Within DFT (PBEsol), tetragonal YBiCl6 (No. 123) is found to have an E_mix (ref. BiCl3 and YCl3, both Pm-3m) of 13.7 meV atom⁻¹.